Computed values

[r²SCAN+rVV10] charge-compensated Nd-doped tetragonal HfO2 (P42/nmc) with Nd on 6.25% of cation sites and vacancies on 1.56% of O sites, εxx = εyy = -2% referred to the polar phase's (111) plane, this phase's own lowest-energy orientation, one SQS realization, Hf30Nd2O63 (remark: this method missed its lab check; the tetragonal cell is distorted, and is tetragonal only on average; linear only in small fields): one third of the trace of the static dielectric tensor at fixed strain = 37.1, static κ normal to the film at fixed strain, fourfold axis about 55° off the film normal = 54.8, smallest principal component of the clamped static dielectric tensor = 23.7, intermediate principal static dielectric constant at constant strain = 25.6, highest principal static relative permittivity at constant strain = 61.9
[optB88-vdW//r²SCAN+rVV10] amorphous HfO2 surface with an OH density of 6.7 nm⁻², reaction [C6H6N]* + Hf(MeCp)2Me2 → Me* + [C6H6N]Hf(MeCp)2Me (Hf(MeCp)2Me2 = dimethylbis(methylcyclopentadienyl)hafnium) at a full inhibitor layer of aniline (bound by aniline + OH* → C6H6N* + H2O; 4.2 per nm²), 1.19 nm² periodic slab model (remark: not checked against measurements; a higher saddle may lie on the way; crowded by its periodic images; from a constrained structure, not a true saddle; one patch of a glass that a learned potential made): transition-state energy relative to the adsorbed state = 2.28 eV
[r²SCAN+rVV10] amorphous SiO2 surface with an OH density of 4.1 nm⁻², reaction O-H* + Ru(EtCp)(dmpd) → O-Ru(EtCp)* + Hdmpd (Ru(EtCp)(dmpd) = (2,4-dimethylpentadienyl)(ethylcyclopentadienyl)ruthenium) at a full inhibitor layer of (dimethylamino)trimethylsilane (bound by SiMe3(NMe2) + H* → SiC3H9* + C2H7N; 2.8 per nm²), 1.45 nm² periodic slab model (remark: not checked against measurements; from a constrained structure, not a true saddle; one patch of a glass that a learned potential made; the slab has a lower form): transition-state energy referenced to the reactants at infinite separation = 2.18 eV, transition-state energy relative to the adsorbed state = 2.76 eV, ETS(inhibited) − ETS(uninhibited), each at its best site = 2.74 eV
[r²SCAN+rVV10] 4-layer stack of H-MoTe2 in AbA BcB CaC AbA stacking, stacking order: bottom → top, anions: uppercase, applied field: D/ε0 out of plane, positive direction: up, geometry: fixed, step: top vacuum − bottom vacuum, bare field drop: excluded (remark: not checked against measurements): electrostatic potential step Δφ at 2 V/nm = 4883.0 mV